With PBEsol ΔSCF on r²SCAN+rVV10 geometries, we obtain for a surface Ir atom (bonded to 9 Ir, and to C of the adsorbate; 1.1 Å below the adsorbate-free surface's top heavy atom; one of 2 alike) beside intact adsorbed MgCp2 on 0.25 ML O(fcc)/Ir(111)-(2×2) (coverage = 0.98/nm2) (remark: its lab check passed, but had no case like this; partly dissociated, with a bond stretched by over 18%) an Ir 4f7/2 core-level binding energy (CLBE, Fermi-level reference, aligned to one measured peak) of 60.39 eV and a ΔE_B(Ir 4f7/2) relative to the substrate line of -0.41 eV.